silicon dioxide (P$\bar{1}$, #2) / r²SCAN / hole band mass in a direction inclined at 11° to [100]: 3.8 m_0 / hole mass 16° off the c-axis: 25 m_0
Cs2O2 (Immm) / r2SCAN+rVV10 / m$_h$* along c: 1.3 m_0 / m$_h$* along b: 1.6 m_0 / hole effective mass along [100]: 2.9 m_0